First-principles data

When the band of the rock of CH3 bonded to Si (mixed with the antisymmetric Si-C stretch of CH3 bonded to Si; the lower in wavenumber of 2 such; 4 modes per cell) at the reacting site after the step SiMe3(NMe2) → SiMe3* + NMe2* on bare copper (110) substrate (cell area 1.1 nm²) is calculated with r2SCAN+rVV10 (remark: the product may have lower forms), the participation of the named motion in the band is 57 %.
When the reaction tmm* → CH2CCH2* + CH2* on Hf/N-terminated HfN(100) (tmm: trimethylenemethane) is calculated with rev-vdW-DF2, the C–C separation in the transition state of the bond undergoing scission is 2.31 Å, the ν‡ (magnitude of the imaginary frequency, fixed slab) is 235 cm-1, the net Bader charge of the adsorbate at the transition state is -1.86 e and the E_ZPE(TS) − E_ZPE(IS) is -0.14 eV.
When *N2H4 → *NH2NH + *H on NH*-precovered Ru(10-15), 8.9 NH* nm⁻² (surface cell area 1.35 nm²) is calculated with r2SCAN+rVV10//rev-vdW-DF2 (remark: the same calculation in rev-vdW-DF2 missed its lab check on clean surfaces' barriers; any barrier to entering the layer is left out), the E_a,app (from the gas-phase reactant) is -0.54 eV.
When the band of the C-H stretch of CH3 bonded to Al and Mo (the higher in wavenumber of 2 such; one mode per cell) at the reacting site after the step AlHMe2 → AlMe2* + H* on bare molybdenum (110) substrate (cell area 1.1 nm²) is calculated with PBEsol (remark: the product may have lower forms), the ⟨d⟩ of the stretching bonds is 1.105 Å.
We ran r2SCAN on a Zn atom (bonded to 3 O; 3.05 Å from the defect) at an O vacancy (charge 0; the missing O was bonded to 1 In and 3 Zn; nearest metals Zn at 1.7 Å, Zn at 1.9 Å, Zn at 2.0 Å, In at 2.6 Å and Zn at 3.1 Å) in amorphous In-Zn-O with In:Zn = 1:5 (remark: not checked against measurements; a learned potential made the glass; it may ionize in a larger cell; with the core hole its sign may differ) and found that its initial-state Zn 1s core-level binding energy shift relative to the Zn average in the defect-free film is 0.79 eV and its initial-state Zn 1s core-level binding energy shift relative to the same atom in the defect-free structure is -0.06 eV.
We ran r2SCAN on a Zn atom (bonded to 4 O; to 5 O without the defect; 2.48 Å from the defect) at an O vacancy (charge +2; the missing O was bonded to 1 Ga and 3 Zn; nearest metals Ga at 1.8 Å, Zn at 2.0 Å, Zn at 2.3 Å, Zn at 2.5 Å and Ga at 2.9 Å) in a-In–Ga–Zn–O with cation ratio In:Ga:Zn = 1:1:4 (remark: not checked against measurements; a learned potential made the glass; without the cell's charged background, about 0.2 eV higher per unit of positive charge; with the core hole its sign may differ) and found that its initial-state Zn 1s core-level binding energy shift relative to the Zn average in the defect-free film is 0.63 eV and its initial-state Zn 1s core-level binding energy shift relative to the same atom in the defect-free structure is 0.96 eV.
We ran r2SCAN+rVV10//rev-vdW-DF2 on CH3CH(CH)NCHCNC(CH3)CH3 adsorbed on Co/Si-terminated CoSi2(110) (remark: the same calculation in rev-vdW-DF2 missed its lab check) and found that its formation energy relative to CH4(g), NH3(g) and H2(g) is 7.96 eV.
We ran PBEsol on rescaled r2SCAN geometries on a free-standing 2.15 nm diameter [110] nanowire of Ir in Fm-3m (69 atoms per repeat) and found that its density of states at the Fermi level is 1.20 states/(eV atom).
We ran r2SCAN ΔSCF on r2SCAN+rVV10 geometries on a Hf atom (in C9H24HfN3; bonded to 3 N, and to 3 O of the surface) of the adsorbed product of the step O-H* + Hf(NEtMe)4 → O-Hf(NEtMe)3* + HNEtMe on hydroxylated monoclinic ZrO2(-111) slab carrying 2.3 terminal OH groups, 2.3 bridging OH groups and 2.3 H2O molecules per square nanometer of surface (coverage = 0.75/nm2) (remark: not checked against measurements; the product may have lower forms; less sure for a transition metal in a compound) and found that its Hf 4f7/2 core-level shift (CLS) referenced to Hf coordinated by 4 N in the free Hf(NEtMe)4 molecule is 0.36 eV, its initial-state component of the Hf 4f7/2 CLS relative to Hf bonded to 4 N in gaseous TEMAH is 1.21 eV and its final-state part of the Hf 4f7/2 CLS vs. Hf bonded to 4 N in gas-phase TEMAH is -0.85 eV.
When aqueous-phase rupture of the Si-H bond of the Si model SiH2(SiH3)-H by F⁻ accompanied by NH4⁺ (3 additional explicit water molecules, 1 M preassociated etchant, associative pathway) is calculated with ωB97M-V/SMD//B3LYP-D4 (remark: this method missed its lab check), the gas-phase electronic energy term in the Gibbs free energy barrier ΔG‡ at 25 °C is -9.6 kJ/mol, the continuum solvation contribution to the Gibbs energy of activation at 25 °C is 62.9 kJ/mol, the zero-point energy contribution to the Gibbs free energy of activation at 25 °C is -3.9 kJ/mol, the thermal enthalpy correction to ΔG‡ (excluding ZPE) at 25 °C is 2.6 kJ/mol and the entropic barrier −TΔS‡ at 25 °C is 40.0 kJ/mol.
We ran r2SCAN+rVV10 on Pca2₁ HfO2 with 6.25% Y on cation sites, compensated by vacancies on 1.56% of O sites (uniform switching through the tetragonal structure, (111) film, ε_biax = -3%, one quasirandom Hf30Y2O63 cell) and found that its mean anion displacement relative to the cations is 0.554 Å and its effective charge per anion over the polarization reversal path is -1.96 e.
We ran r2SCAN+rVV10 on a surface Ga atom (bonded to 3 As, and to N of the adsorbate; 0.1 Å above the adsorbate-free surface's top heavy atom) beside the adsorbed product of the step SiH3(NiPr2) → SiH3* + NiPr2* on pristine GaAs (110) facet (coverage = 0.74/nm2) (remark: the product may have lower forms) and found that its smallest bond length d(Ga–As) is 2.43 Å, its length of the longest gallium–arsenic bond is 2.62 Å and its surface–adsorbate Ga–N bond length is 1.86 Å.
When an O atom (bonded to 1 In and 2 Ga; to 1 In and 3 Ga without the defect; 2.90 Å from the defect) at an O vacancy holding two H (charge 0; as two H on metals; the missing O was bonded to 1 In, 1 Ga and 1 Zn; nearest metals Ga at 1.7 Å, Zn at 2.1 Å, In at 2.3 Å, Ga at 3.3 Å and Ga at 3.7 Å) in a-In–Ga–Zn–O with cation ratio In:Ga:Zn = 1:4:1 is calculated with HSE06 on r2SCAN geometries (remark: such values missed their lab check; a learned potential made the glass), the C_Q (e²qQ/h) of ¹⁷O is 3.22 MHz.
We ran LC-ωPBE on an O vacancy near the interface of an amorphous SiO2 layer on a MoS2 monolayer (4.5 Å into the amorphous SiO2 from interface 1, total charge 0, reaction: Si-Si + a free H atom → Si• + H-Si, or a bridge of H) (remark: one path at one site in one model; may include a change elsewhere in the stack; the start is hardly a minimum; not checked against measurements) and found that its initial-state energy referenced to the neutral site and a free hydrogen atom is 0.13 eV.
We ran harmonic transition-state theory on RPBE//rev-vdW-DF2 on the reaction Sc(Me-amd)Cp2* → Sc(Me-amd)(Cp)* + (Cp)* on Al/Sc-terminated Al3Sc(111) precovered with 15.3 Al per nm² (2.03 nm² cell, Me-amd: N,N'-dimethylacetamidinate) (remark: the surface itself rearranges; the layer rearranges into a higher form than its reference, and a lower one may exist; the path may rise further; only an estimate, as no saddle converged; may be too fast, as any rise to the separated fragments isn't counted; the reactant is unbound in this method, so this means little) and found that its decadic logarithm of the forward rate coefficient in s⁻¹ at 200 °C is -4.2, its decadic logarithm of the forward rate coefficient in s⁻¹ at 300 °C is -1.5 and its decadic logarithm of the forward rate coefficient in s⁻¹ at 400 °C is 0.5.
We ran harmonic transition-state theory on rev-vdW-DF2 on the formation of Cl* and H* from HCl* on Si-terminated tetragonal WSi2(112) precovered with 7.2 × 10¹⁴ N atoms/cm² (surface cell area 1.24 nm²) (remark: this method missed its lab check on clean surfaces' barriers; the surface itself rearranges; an adsorbed state may be short-lived; the saddle has no imaginary mode on a rigid slab) and found that its decadic logarithm of the forward rate coefficient in s⁻¹ at 200 °C is 11.0, its decadic logarithm of the forward rate coefficient in s⁻¹ at 300 °C is 11.1 and its decadic logarithm of the forward rate coefficient in s⁻¹ at 400 °C is 11.1.